SCAN predicts that AlGa2BN2P2 (space group Pm) (remark: doubtful: it includes the strain energy of another functional's geometry) has an alloy formation enthalpy from the Pmn21 parent compounds GaAlNP and GaBNP of 66.17 meV per atom.